DFT results

Calculations on baddeleyite-type TiO2 (space group P21/c) with revPBE (remark: doubtful) yield a hole effective mass (harmonic mean over directions) of 2.618 m_e. In the lab, TiO2 (anatase, I41/amd) shows a hole mass of 0.8 m_e.
Calculations on ScGa2AlO6 (space group Cm) with SCAN (remark: doubtful) yield a hole effective mass (harmonic mean over directions) of 2.574 m_e.